Compound & Symmetry & Method & Remark & Result \\
\hline
(110)-oriented CaGe4O12Y2 surface & P4/nbm & r²SCAN+rVV10 & - & γ_surf 1.33 J/m2 \\
Tl2Sb3Te6 & C2/m & r²SCAN+rVV10 & - & compression modulus 30 GPa \\
Nb3GaC & Cmcm & r2SCAN & - & lowest principal resistivity ρ_min at 300 K (phonon scattering only) 37.62 μΩ·cm \\
B2Mg3O6 & Pnnm & harmonic phonons in HSE06 (as a correction to r²SCAN's) & - & HSE06 rms displacement of O along one axis at 298 K 0.071 angstrom; O-projected mean phonon frequency ⟨ω⟩ from HSE06 524 cm-1 \\
CaCrLaO6Ti & Cm & r²SCAN, with HSE06's ε∞ & - & static relative permittivity 31.5 \\
CuO7SrV2 & Pnma & r²SCAN+U & the magnetic order is undecided & maximum local magnetic moment 0.72 Bohr magnetons; volume magnetization μ0M 0.08 T; E(lowest non-FM order) − E(FM) 0.0 meV per magnetic atom \\
κ-Mo4O3Zr9 & - & r2SCAN & - & absorption length at 30.4 nm (TDDFT) 8.4 nm; absorption length at 58.4 nm (TDDFT) 15.2 nm; TDDFT reflectance at 30.4 nm 3.29 %; TDDFT reflectance at 58.4 nm 7.5 % \\
MgCdSe2 & P-4m2 & Meep, on r²SCAN+rVV10 with the gap of HSE06 & - & efficiency of one zone of a flat lens at a wavelength of 633 nm 50.7 % \\